Calculations on a surface Co atom (bonded to 9 Co, and to N of the adsorbate; 0.2 Å above the adsorbate-free surface's top heavy atom) beside intact adsorbed NH3 on bare Co(0001) (coverage 1.19 per nm²) with PBEsol ΔSCF on r²SCAN+rVV10 geometries (remark: about the mean of a spin-split line) yield a ΔEB(Co 2p3/2) relative to the substrate line of -0.10 eV.